Within r²SCAN0, RbCa23BiZr3O32 [Amm2] is found to have a magnetic moment of 0.00 μB per atom. Sc3Os2Si3 [Cmcm] was studied in r2SCAN, where its magnetic moment equals 0.00 μB per atom. Within r2SCAN, Ce4N3 [Pm-3m] (remark: the magnetic order is undecided) is found to have a magnetic moment of 0.04 μB per atom. Within r2SCAN, ScHfCu2As3 [R3m] is found to have a magnetic moment of 0.00 μB per atom. Pt5GaAs [P4/mmm] was studied in r2SCAN, where its magnetic moment equals 0.00 μB per atom. Be2BPN4 [I-42m] was studied in r2SCAN, where its magnetic moment equals 0.00 μB per atom. Within r²SCANh, AcCu7In6O14 [R-3] is found to have a magnetic moment of 0.00 μB per atom. Within r2SCAN, ReN2 [Pa-3] is found to have a magnetic moment of 0.00 μB per atom. TbCuAuAs2 [P3m1] was studied in r2SCAN (remark: 4f moments left out), where its magnetic moment equals 0.00 μB per atom. Na3LiP4O12 [C2] was studied in r2SCAN, where its magnetic moment equals 0.00 μB per atom. Within vdW-DF3-opt2, Pd2S3 [Pmmn] is found to have a magnetic moment of 0.00 μB per atom. Within r2SCAN, Ti2Cd3Al [Cmcm] is found to have a magnetic moment of 0.00 μB per atom.